- interstitial H near the interface of amorphous La2O3 on amorphous SiO2, 1.6 Å into the amorphous La2O3 from interface 1, bonded to 1 La + 1 O at charge +1, bonded to 3 La at charge -1: HSE (remark: one site in one model; a metastable level; the H stays a proton, with its electrons on the stack's own atoms; not converged with the cell's size; its depth differs with its charge; this method missed its lab check; includes rebonding) vertical transition level relative to the a-La2O3 valence band maximum, q = -1 → 0 0.08 eV, E_rel (q: -1 → 0, after the vertical transition) 1.66 eV, configuration-coordinate difference ΔQ between the 0 and -1 charge states 12.1 amu^½ Å